Computed values

With r2SCAN+D3(BJ)-ATM, we obtain for rocksalt-derived Mg2NbN3 (No. 12) a mean electronic relative permittivity of 8.341 and a long-wavelength refractive index (mean over directions) of 2.888.

Calculations on Hf4N3 (No. 139) (using the Nb4N3 cell parameters) with LDA yield a density of states within about 0.2 eV of the Fermi level of 0.450 states/eV per atom.

Calculations on Lu2AlSn3O6 (No. 12) with PBEsol yield an elastic Debye temperature of 352.2 K.

Calculations on VWCN (No. 156) (ε_[11-20] = -0.8%, uniaxial) with rev-vdW-DF2 yield a density of states within about 0.2 eV of the Fermi level of 0.214 states/eV per atom and a mean Fermi velocity of 2.708 10⁵ m/s.

With LDA, we obtain for elpasolite-type NaK2GaF6 a static permittivity of 8.

Calculations on Zn3WN4 (No. 121) with HISS yield an elastic constant C33 of 234.9 GPa, an elastic constant C44 of 100.2 GPa, a Poisson's ratio (Hill average) of 0.304, a longitudinal speed of sound in a polycrystal of 6.030 km/s, a transverse speed of sound in a polycrystal of 3.198 km/s and an elastic Debye temperature of 464.0 K.

Calculations on CsKBr2 (R-3m) (at 3 GPa) with HSE06+BSE yield a refractive index at 589 nm with excitons of 1.859.

With PBEsol, we obtain for FePd (iron palladium) (No. 141) (-0.5% biaxial strain parallel to (001)) (remark: without LO-TO splitting) a top optical phonon of 231 cm⁻¹.

Calculations on CsCl-type RhIn (No. 221) with TM yield a density of states within about 0.4 eV of the Fermi level of 0.509 states/eV per atom.

Calculations on SrZn2P2 (No. 164) with vdW-DF-C09 (remark: doubtful) yield a mean electron mass of 0.31 electron masses.

With PET-OMAD-S (machine-learned potential), we obtain for Ag2CdGeTe2Se2 (No. 5) a volume of 28 Å³ per atom.

Calculations on MgCa3O4 (P-43m) with MACE-MPA-0 (machine-learned potential) yield an energy of formation of -2.8 eV per atom.